Calculated properties

- the gas-phase dissociative electron attachment e⁻ + AlH(PH3) → Al(PH3)⁻ + H: B2GP-PLYP-D3(BJ)//ωB97X-D3(BJ) (remark: not checked against measurements) reaction threshold energy from thermochemistry at 0 K 2.55 eV
- the gas-phase dissociative ionization e⁻ + Si(vinyl)2 → Si(vinyl)⁺ + C2H3 + 2 e⁻: CCSD(T)//ωB97X-D3(BJ) (remark: not checked against measurements) reaction threshold energy from thermochemistry at 0 K 10.44 eV
- the gas-phase dissociative electron attachment e⁻ + CaF2 → CaF⁻ + F: r2SCAN-D4//ωB97X-D3(BJ) (remark: not checked against measurements) reaction threshold energy from thermochemistry at 0 K 5.18 eV
- gas-phase dissociative electron attachment e⁻ + RuMe → Ru⁻ + CH3: ωB97M-V//ωB97X-D3(BJ) (remark: not checked against measurements; an atom's spin-orbit lowering may be too small) reaction threshold energy from thermochemistry at 0 K 1.40 eV
- dissociative attachment process e + SiHBrI → H + SiBrI⁻ in the gas phase: PBE0-D3(BJ)//ωB97X-D3(BJ) (remark: not checked against measurements) reaction threshold energy from thermochemistry at 0 K 0.40 eV
- the gas-phase ion-pair formation e⁻ + La(NH2)2 → La(NH2)⁺ + NH2⁻ + e⁻: B2GP-PLYP-D3(BJ)//ωB97X-D3(BJ) (remark: not checked against measurements) reaction threshold energy from thermochemistry at 0 K 8.53 eV
- dissociative electron ionisation of an isolated WF2Cl2 molecule into WFCl2⁺, atomic fluorine and 2 outgoing electrons: PBE0-D3(BJ)//ωB97X-D3(BJ) (remark: not checked against measurements; a ground state's spin is unsure) reaction threshold energy from thermochemistry at 0 K 13.20 eV
- appearance of F⁺ from gaseous NiHF under electron impact (co-products: NiH + 2 e⁻): CCSD(T)//ωB97X-D3(BJ) (remark: not checked against measurements) reaction threshold energy from thermochemistry at 0 K 21.71 eV
- ion-pair production in the gas phase (e + LuF3 → LuF2⁺ + F⁻ + e): PBE0-D3(BJ)//ωB97X-D3(BJ) (remark: not checked against measurements) reaction threshold energy from thermochemistry at 0 K 10.08 eV
- dissociative attachment process e + SiH2FBr → Br + SiH2F⁻ in the gas phase: PBE0-D3(BJ)//ωB97X-D3(BJ) (remark: not checked against measurements) reaction threshold energy from thermochemistry at 0 K 2.68 eV
- dissociative electron ionisation of an isolated Hf(SiH3)Cl3 molecule into Hf(SiH3)Cl2⁺, atomic chlorine and 2 outgoing electrons: ωB97M-V//ωB97X-D3(BJ) (remark: not checked against measurements) reaction threshold energy from thermochemistry at 0 K 12.76 eV
- gas-phase dissociative attachment (e + Hf(NH2)4 → NH2 + Hf(NH2)3⁻): PBE0-D3(BJ)//ωB97X-D3(BJ) (remark: not checked against measurements) reaction threshold energy from thermochemistry at 0 K 4.26 eV
- the gas-phase dissociative ionization e⁻ + SnCl3(NHtBu) → SnCl2(NHtBu)⁺ + Cl + 2 e⁻: B2GP-PLYP-D3(BJ)//ωB97X-D3(BJ) (remark: not checked against measurements) reaction threshold energy from thermochemistry at 0 K 11.16 eV
- the gas-phase dissociative ionization e⁻ + AsH2(CF3) → AsH(CF3) + H⁺ + 2 e⁻: ωB97M-V//ωB97X-D3(BJ) (remark: not checked against measurements) reaction threshold energy from thermochemistry at 0 K 16.56 eV
- reaction OsOCl3(g) + e⁻ → OsOCl2(g) + Cl⁻(g): CCSD(T)//ωB97X-D3(BJ) (remark: not checked against measurements; some of this molecule's thresholds have a large triples correction) reaction threshold energy from thermochemistry at 0 K -1.12 eV
- gas-phase dissociative ionization e⁻ + LaHEt2 → LaHEt + C2H5⁺ + 2 e⁻: CCSD(T)//ωB97X-D3(BJ) (remark: not checked against measurements) reaction threshold energy from thermochemistry at 0 K 10.77 eV
- gas-phase ion-pair formation e⁻ + HfPh(OMe)3 → HfPh(OMe)2⁺ (rearranged) + OCH3⁻ + e⁻: ωB97M-V//ωB97X-D3(BJ) (remark: not checked against measurements) reaction threshold energy from thermochemistry at 0 K 9.50 eV
- gas-phase dissociative ionization e⁻ + Mo(CO)3(PMe3) → Mo(CO)3⁺ + PMe3 + 2 e⁻: r2SCAN-D4//ωB97X-D3(BJ) (remark: not checked against measurements) reaction threshold energy from thermochemistry at 0 K 10.00 eV
- gas-phase dissociative attachment (e + IrH(CO)2 → CO + IrH(CO)⁻): CCSD(T)//ωB97X-D3(BJ) (remark: not checked against measurements; includes a large, rough spin-orbit shift) reaction threshold energy from thermochemistry at 0 K -0.06 eV
- the gas-phase dissociative electron attachment e⁻ + SiH2(NsBu2) → SiH2 + NsBu2⁻: r2SCAN-D4//ωB97X-D3(BJ) (remark: not checked against measurements) reaction threshold energy from thermochemistry at 0 K 2.23 eV
- the gas-phase dissociative electron attachment e⁻ + InMe(SiH3) → InMe⁻ + SiH3: B2GP-PLYP-D3(BJ)//ωB97X-D3(BJ) (remark: not checked against measurements) reaction threshold energy from thermochemistry at 0 K 0.96 eV
- the gas-phase dissociative electron attachment e⁻ + AlCl(OSiH3) → AlCl + SiH3O⁻: B2GP-PLYP-D3(BJ)//ωB97X-D3(BJ) (remark: not checked against measurements) reaction threshold energy from thermochemistry at 0 K 0.60 eV
- gas-phase ion-pair formation e⁻ + GeH3(NMe2) → GeH3⁻ + NMe2⁺ + e⁻: ωB97M-V//ωB97X-D3(BJ) (remark: not checked against measurements; a ground state's spin is unsure; the ion is taken intact, though it has a lower isomer) reaction threshold energy from thermochemistry at 0 K 10.17 eV
- the gas-phase dissociative ionization e⁻ + ScMe2(OH) → ScMe2 + OH⁺ + 2 e⁻: PBE0-D3(BJ)//ωB97X-D3(BJ) (remark: not checked against measurements) reaction threshold energy from thermochemistry at 0 K 18.29 eV